1. RuSi [Pm-3m], Mo migration by the vacancy mechanism, on Ru's site, paired with a vacancy of Ru: RPBE on r²SCAN geometries (remark: not checked against measurements; may not be converged with the cell's size) solute–vacancy binding energy (positive = attractive) -0.14 eV
2. RuTi [Pm-3m], vacancy-assisted Sn migration, substitutional on the Ti site, paired with V_Ti: r²SCAN (remark: not checked against measurements) solute–vacancy binding energy (positive = attractive) 0.11 eV
3. AlCTi2 [P6_3/mmc], vacancy-assisted Cd migration, substitutional on the Al site, paired with V_Al: PBEsol on r²SCAN geometries (remark: not checked against measurements) solute–vacancy binding energy (positive = attractive) 0.12 eV
4. Al3Ru2 [I4/mmm], vacancy-assisted Ge migration, substitutional on the Al site, paired with V_Al: r²SCAN (remark: not checked against measurements) solute–vacancy binding energy (positive = attractive) 0.20 eV
5. Ni2Si [Pnma], vacancy-assisted K migration, Ni-site species + V_Ni pair, cell setting with b < a < c: PBEsol on r²SCAN geometries (remark: not checked against measurements; the host rearranges differently round the pair and the lone vacancy; in the lowest pair an atom of Si has filled the Ni vacancy and left its own site empty) solute–vacancy binding energy (positive = attractive) 0.78 eV
6. Al3Nb [I4/mmm], vacancy-assisted Na migration, substitutional on the Al site, paired with V_Al: PBEsol on r²SCAN geometries (remark: not checked against measurements) solute–vacancy binding energy (positive = attractive) -0.09 eV
7. AlIr [Pm-3m], vacancy-assisted Ti migration, substitutional on the Ir site, paired with V_Ir: PBEsol on r²SCAN geometries (remark: not checked against measurements) solute–vacancy binding energy (positive = attractive) 0.02 eV
8. AlRu [Pm-3m], vacancy-assisted Ga migration, substitutional on the Ru site, paired with V_Ru: RPBE on r²SCAN geometries (remark: not checked against measurements) solute–vacancy binding energy (positive = attractive) 0.27 eV
9. AlCV2 [P6_3/mmc], vacancy-assisted Na migration, substitutional on the Al site, paired with V_Al: r²SCAN (remark: not checked against measurements) solute–vacancy binding energy (positive = attractive) -0.08 eV
10. Si2W [I4/mmm], vacancy-assisted Hf migration, substitutional on the W site, paired with V_W: r²SCAN (remark: not checked against measurements; may not be converged with the cell's size) solute–vacancy binding energy (positive = attractive) 0.09 eV
11. Si2Ti [Cmcm], vacancy-assisted Au migration, replacing silicon, paired with a silicon vacancy, with a < c < b: r²SCAN (remark: not checked against measurements) solute–vacancy binding energy (positive = attractive) -0.19 eV
12. NbSi2 [P6_222], vacancy-assisted Ge migration, substitutional on the Si site, paired with V_Si: PBEsol on r²SCAN geometries (remark: not checked against measurements) solute–vacancy binding energy (positive = attractive) 0.17 eV
13. IrO2 [P42/mnm], Pt migration by the vacancy mechanism, on Ir's site, paired with a vacancy of Ir: optB86b-vdW on r²SCAN geometries (remark: not checked against measurements; a structure wasn't relaxed in its final electronic state) solute–vacancy binding energy (positive = attractive) 0.08 eV
14. TaN [P-6m2], Fe migration by the vacancy mechanism, on Ta's site, paired with a vacancy of Ta: optB86b-vdW on r²SCAN geometries (remark: not checked against measurements) solute–vacancy binding energy (positive = attractive) 0.31 eV
15. SiTi [Pnma], vacancy-assisted Ge migration, replacing silicon, paired with a silicon vacancy, with b < c < a: optB86b-vdW on r²SCAN geometries (remark: not checked against measurements) solute–vacancy binding energy (positive = attractive) 0.23 eV
16. CMo2 [Pbcn], vacancy-assisted Fe migration, replacing molybdenum, paired with a molybdenum vacancy, with a < c < b: PBEsol on r²SCAN geometries (remark: not checked against measurements) solute–vacancy binding energy (positive = attractive) 0.33 eV
17. CTa2 [P-3m1], vacancy-assisted Ca migration, substitutional on the Ta site, paired with V_Ta: PBEsol on r²SCAN geometries (remark: not checked against measurements) solute–vacancy binding energy (positive = attractive) 1.52 eV
18. B2Ti [P6/mmm], vacancy-assisted Rh migration, substitutional on the Ti site, paired with V_Ti: r²SCAN (remark: not checked against measurements; may not be converged with the cell's size) solute–vacancy binding energy (positive = attractive) 0.61 eV
19. VN [P-6m2], Na migration by the vacancy mechanism, on V's site, paired with a vacancy of V: optB86b-vdW on r²SCAN geometries (remark: not checked against measurements; a structure wasn't relaxed in its final electronic state) solute–vacancy binding energy (positive = attractive) 0.57 eV
20. IrSi [Pnma], vacancy-assisted Mn migration, Ir-site species + V_Ir pair, cell setting with b < a < c: PBEsol on r²SCAN geometries (remark: not checked against measurements) solute–vacancy binding energy (positive = attractive) 0.03 eV
21. MoN [Pnma], Rh migration by the vacancy mechanism, on Mo's site, paired with a vacancy of Mo, axes b < c < a: RPBE on r²SCAN geometries (remark: not checked against measurements; the perfect host can distort, which makes this less sure) solute–vacancy binding energy (positive = attractive) 0.36 eV
22. AuAl2 [Fm-3m], Zn migration by the vacancy mechanism, on Al's site, paired with a vacancy of Al: RPBE on r²SCAN geometries (remark: not checked against measurements) solute–vacancy binding energy (positive = attractive) 0.03 eV
23. Ni3Si [Pm-3m], vacancy-assisted Cd migration, substitutional on the Ni site, paired with V_Ni: RPBE on r²SCAN geometries (remark: not checked against measurements) solute–vacancy binding energy (positive = attractive) 0.45 eV
24. AlRh [Pm-3m], vacancy-assisted Si migration, substitutional on the Al site, paired with V_Al: r²SCAN (remark: not checked against measurements) solute–vacancy binding energy (positive = attractive) 0.33 eV
25. N2TaTi [I4_1/amd], vacancy-assisted In migration, atomically ordered alloy, impurity substituting for nitrogen and paired with a vacant nitrogen site: r²SCAN (remark: not checked against measurements) solute–vacancy binding energy (positive = attractive) 0.55 eV
26. MoC [P-6m2], Ga migration by the vacancy mechanism, on C's site, paired with a vacancy of C: optB86b-vdW on r²SCAN geometries (remark: not checked against measurements) solute–vacancy binding energy (positive = attractive) 0.32 eV
27. B2Zr [P6/mmm], vacancy-assisted vanadium migration, substitutional on the Zr site, paired with V_Zr: RPBE on r²SCAN geometries (remark: not checked against measurements; may not be converged with the cell's size) solute–vacancy binding energy (positive = attractive) 0.38 eV
28. Mo3Al [Pm-3n], Si migration by the vacancy mechanism, starting from Si on Mo's site and a vacancy of Mo, whose lowest pair has Si moved to Al's site: r²SCAN (remark: not checked against measurements; the host rearranges differently round the pair and the lone vacancy) solute–vacancy binding energy (positive = attractive) 1.33 eV